DFT results

With HSE06-D3//r2SCAN+rVV10, we obtain for SiH(NMe2)3 adsorbed on dried amorphous SiO2, with strained, exposed Si and 1.4 free OH per nm² (coverage 0.69 per nm², reacted: split into SiC4H13N2 (on O) and C2H6N (on Si), 1 Si-N bond opened) (remark: the same calculation in r2SCAN+rVV10 missed its lab check; one small patch, and a learned potential made the glass; the surface is metastable, as it has a lower form; other products may be lower) an energy of reactive adsorption from the gas phase, negative for exothermic adsorption of -3.90 eV.

With LAK ΔSCF on r2SCAN geometries, we obtain for an O atom (neighbours Zn at 1.89 Å (which has 4 O), Zn at 2.01 Å (4 O), In at 2.07 Å (5 O)) in amorphous InGaZnO4 of low density (4.75 g/cm³) (defect-free, quenched sample 7) (remark: not checked against measurements; a learned potential made the glass) an O 1s core-level shift (CLS) from the mean O binding energy in the pristine film of -0.62 eV.

With RPBE-D3//r2SCAN+rVV10, we obtain for SiMe3(OEt) adsorbed on Si(100)-(2×1), with one H on each dimer atom (coverage 0.85 per nm², intact) (remark: not checked against measurements) an adsorption energy E_ads (negative = exothermic) of -0.40 eV.

With harmonic transition-state theory on RPBE//rev-vdW-DF2, we obtain for the reaction Ru(EtCp)(dmpd)* → Ru(CH3C(CH2)CC(CH2)CH3)(EtCp)* + H* on Ru(10-11) (dmpd: 2,4-dimethylpentadienyl) a log₁₀(k_−1/s⁻¹), reverse step, per site with θ = 1 for each reacting adsorbate, T = 300 °C of -13.0 and a log10 of the reaction probability per gas-surface collision at 300 °C of -15.2.

With r2SCAN on HSE06 geometries, we obtain for an interstitial carbon atom in monoclinic HfO2 (P2_1/c, monoclinic) (charge +1, spin 1/2, about C1 symmetry, nucleus: C with 2 O at 1.41 to 1.42 Å and 2 Hf at 2.32 to 2.39 Å, part of the defect and with the most spin) a net spin within the atom's Voronoi cell of 0.609 electrons.

With r2SCAN with a full core hole, we obtain for an O atom (neighbours Zn at 1.91 Å (which has 4 O), Zn at 1.96 Å (4 O), Zn at 1.97 Å (4 O), Zn at 2.09 Å (5 O)) in non-crystalline In–Ga–Zn oxide with [In]:[Ga]:[Zn] = 1:3:6 (defect-free, quenched sample 4, 1 eV broadening, energy scale calibrated to ZnO's measured peak) (remark: not checked against measurements; a learned potential made the glass) an O K-edge absorption cross section at the 1st of 2 peaks of 1.14 Mb and an O K-edge XAS peak cross-section (peak 2 of 2) of 0.52 Mb.

Calculations on the F-transfer step from adsorbed SiH2F to the Mo(111) surface, SiH2F* → SiH2* + F* with r2SCAN+rVV10//rev-vdW-DF2 (remark: the same calculation in rev-vdW-DF2 missed its lab check) yield an Ea from the adsorbed reactant of 0.49 eV.

Calculations on the single-layer Shockley stacking fault, (3,1) in Zhdanov's notation, in the (0001) plane of SiC (P6_3mc, hexagonal) (4H polytype, Zhdanov numbers counted towards the Si face, under 3% compressive strain along the plane's normal, counting the work against that constant stress) with HSE06 on r2SCAN geometries yield a change in electron potential energy across the fault in the direction of the cation face of -0.008 eV.

Calculations on the reaction Mo(CO)6 → Mo(CO)5* + CO at a full inhibitor layer of acetylacetone (enol) (bound by Hacac + OH* → C5H7O2* + H2O; 3.6 per nm²) on non-crystalline Al2O3 with 7.2 surface OH groups per square nanometer (1.11 nm² cell, gas at 10 Pa) with transition-state theory on optB88-vdW//r2SCAN+rVV10 (remark: not checked against measurements; a surface atom is drawn up, over an unknown barrier; an unconfirmed saddle; one patch of a glass that a learned potential made; the slab has a lower form; with estimated vibrations) yield a lg(k/s⁻¹) for the reaction starting from the adsorbed state, 250 °C of -4.7.